First-principles data

HfPdCu (I4mm, No. 107) / optPBE-vdW / N(E) within ~0.2 eV of EF: 0.410 states/eV per atom / mean Fermi velocity ⟨vF⟩: 4.903 10⁵ m/s
Ru2W3CN4 (P3m1, No. 156) / r2SCAN+rVV10 / N(E) within ~0.2 eV of EF: 0.350 states/eV per atom / spin polarization near the Fermi level: -10.91 % / largest local spin magnetic moment μ_spin: 1.255 μ_B
Ta (Im-3m), +2% uniaxial strain along [001] / HISS+SOC / N(E) within ~0.2 eV of EF: 1.020 states/eV per atom / mean Fermi velocity ⟨vF⟩: 6.927 10⁵ m/s
WTaGe2Si2 (Amm2) / r2SCAN+SOC / N(E) within ~0.2 eV of EF: 0.236 states/eV per atom
CGe2Si5 (P3m1, No. 156), strained +0.75% in shear between [11-20] and [1-100] / rSCAN / N(E) within ~0.2 eV of EF: 0.056 states/eV per atom
TaIr (I4_1/amd, No. 141) / DFT (LDA) / N(E) within ~0.2 eV of EF: 0.592 states/eV per atom / mean Fermi velocity ⟨vF⟩: 4.806 10⁵ m/s
Ta3Ru (Pm-3n, No. 223), at the lattice parameters of Mo3Ru / DFT-PBEsol / N(E) within ~0.2 eV of EF: 0.590 states/eV per atom
PdAl2 (P-62m, No. 189) / MS-B86bl / N(E) within ~0.2 eV of EF: 0.331 states/eV per atom
Cu4S3O (I-42m), at 7.5 GPa / DFT-HSE06 / N(E) within ~0.2 eV of EF: 0.318 states/eV per atom
SrMo2Si2C (P4/mmm, No. 123) / DFT-HSE06 / N(E) within ~0.2 eV of EF: 0.274 states/eV per atom / Voigt–Reuss–Hill shear modulus: 115.3 GPa / E_Hill: 277.8 GPa / elastic stiffness c11: 393.6 GPa / elastic stiffness c12: 80.71 GPa / elastic stiffness c13: 64.71 GPa
TaMoInC (P-3m1) / SCAN / N(E) within ~0.2 eV of EF: 0.480 states/eV per atom
Cu3AlS4 (I-42m), +0.75% uniaxial strain along [001] / HISS / N(E) within ~0.2 eV of EF: 0.552 states/eV per atom
LaIrCo2 (R-3m, No. 166), at the lattice parameters of LaFeCo2 / optPBE-vdW / N(E) within ~0.2 eV of EF: 1.136 states/eV per atom / mean Fermi velocity ⟨vF⟩: 2.090 10⁵ m/s / spin polarization near the Fermi level: -59.93 % / largest local spin magnetic moment μ_spin: 0.795 μ_B
CrB3 (R-3m) / DFT-PBEsol / N(E) within ~0.2 eV of EF: 0.190 states/eV per atom
TaWMo2As4 (Pmm2), on the lattice of TaWMo2P4 / vdW-DF-cx / N(E) within ~0.2 eV of EF: 0.455 states/eV per atom
TiF (R-3m), +2% biaxial strain in the (0001) plane / DFT-r2SCAN (remark: doubtful: the average over energy may be far from the value at the Fermi level itself, and can even change the other way) / N(E) within ~0.2 eV of EF: 0.392 states/eV per atom / mean Fermi velocity ⟨vF⟩: 1.146 10⁵ m/s